DFT results

Task: estimate the DFT-r2SCAN result for Ta3V7Si6 in P-62m.
Answer: universal elastic anisotropy (A$_U$) 0.11

Q: What does DFT-r2SCAN give for tetragonal ZrTi$_2$In$_5$ in I4/mmm, No. 139?
A: The universal elastic anisotropy (A$_U$) is 0.15.

Q: What does r²SCAN+rVV10 give for rhombohedral GeSbTe$_3$ in R3m, No. 160?
A: The universal elastic anisotropy (A$_U$) is 0.95.

Task: estimate the DFT-r2SCAN result for tetragonal V$_5$W$_4$Zn in P4/mmm, No. 123.
Answer: universal elastic anisotropy (A$_U$) 0.29

Q: What does DFT-r2SCAN give for monoclinic NbRu$_2$P$_{12}$ in C2/c, No. 15?
A: The universal elastic anisotropy (A$_U$) is 0.18.

Q: What does DFT-r2SCAN give for hexagonal Zr$_3$RuAl$_3$Si$_2$ in P-62m, No. 189?
A: The universal elastic anisotropy (A$_U$) is 0.24.

Q: What does DFT-r2SCAN give for tetragonal Y$_2$Ni$_3$RhP$_4$ in P-4m2, No. 115?
A: The universal elastic anisotropy (A$_U$) is 0.69.

Task: estimate the DFT-r2SCAN result for tetragonal Ti$_3$MoCo$_2$ in P4/mmm, No. 123.
Answer: universal elastic anisotropy (A$_U$) 0.32

Q: What does DFT-r2SCAN give for tetragonal Sc$_3$CoRh$_2$ in P4/mmm, No. 123?
A: The universal elastic anisotropy (A$_U$) is 0.13.

Task: estimate the DFT-r2SCAN result for tetragonal CaCu$_2$GaS$_4$ in I-42m, No. 121.
Answer: universal elastic anisotropy (A$_U$) 0.82

Q: What does DFT-r2SCAN give for tetragonal Ca$_2$Ru$_3$CuGe$_4$ in P-4m2, No. 115?
A: The universal elastic anisotropy (A$_U$) is 0.17.

Task: estimate the DFT-r2SCAN result for tetragonal Sc$_3$Mg in P4/mmm, No. 123.
Answer: universal elastic anisotropy (A$_U$) 3.9

Task: estimate the DFT-r2SCAN result for tetragonal FeIr$_4$Al$_3$ in P4/mmm, No. 123.
Answer: universal elastic anisotropy (A$_U$) 0.41

Q: What does DFT-r2SCAN give for ZnMnAlS4 in Imma?
A: The universal elastic anisotropy (A$_U$) is 5.9.

Task: estimate the DFT-r2SCAN result for Mg2Co2Ge in P4/mbm.
Answer: universal elastic anisotropy (A$_U$) 0.49

Q: What does DFT-r2SCAN give for tetragonal La$_6$Mg$_2$CoIr in I4/m, No. 87?
A: The universal elastic anisotropy (A$_U$) is 1.6.

Q: What does DFT-r2SCAN give for Ba2Cu3As4 in Ibam?
A: The universal elastic anisotropy (A$_U$) is 0.21.

Task: estimate the DFT-r2SCAN result for tetragonal LaY$_5$Mg$_4$ in P4/mmm, No. 123.
Answer: universal elastic anisotropy (A$_U$) 2.8

Q: What does DFT-r2SCAN give for AgPtO3 in Fd-3m?
A: The universal elastic anisotropy (A$_U$) is 0.30.

Q: What does r²SCAN+rVV10 give for hexagonal Y$_6$AuBi$_2$ in P-62m, No. 189?
A: The universal elastic anisotropy (A$_U$) is 0.71.

Q: What does DFT-r2SCAN give for orthorhombic Ba$_3$Ga$_4$ in Immm, No. 71?
A: The universal elastic anisotropy (A$_U$) is 2.0.

Task: estimate the DFT-r2SCAN result for YFe2GeP in I4mm.
Answer: universal elastic anisotropy (A$_U$) 0.19

Task: estimate the DFT-r2SCAN result for tetragonal Y$_2$Ir$_4$AlSn$_3$ in P-4m2, No. 115.
Answer: universal elastic anisotropy (A$_U$) 3.0

Task: estimate the DFT-r2SCAN result for hexagonal Zr$_6$MnSe$_2$ in P-62m, No. 189.
Answer: universal elastic anisotropy (A$_U$) 0.24